LaCu2Sb2 (space group Cmcm, #63); r²SCAN+rVV10; net magnetic moment 0.00 μB/atom
Ra11Bi10 (space group Immm, #71); r²SCAN+rVV10; net magnetic moment 0.00 μB/atom
Co2Ni (space group Pnma, #62); DFT-r2SCAN; net magnetic moment 1.46 μB/atom
WC-type ZrS; r²SCAN+rVV10; net magnetic moment 0.00 μB/atom